With HSE06 ΔSCF on r2SCAN+rVV10 geometries, we obtain for a surface Si atom (bonded to 3 Si, and to Ru of the adsorbate; 3.0 Å below the adsorbate-free surface's top heavy atom) beside reacted RuO4 (split into O2Ru (on Si) and 2 × O (on Si)) on Si(100)-(2×1):H,OH with one of each on every dimer and all OH along the same edge of the row (adsorbed at an areal density of 0.85/nm²) (remark: its lab check passed, but had no case like this; other products may be lower) a Si 2p3/2 BE (vs. E_vac of the adsorbate-free surface, one-point calibration to experiment) of 102.87 eV and a silicon 2p3/2 core-electron binding energy shift (ΔCEBE) from the same level in the substrate of -0.81 eV.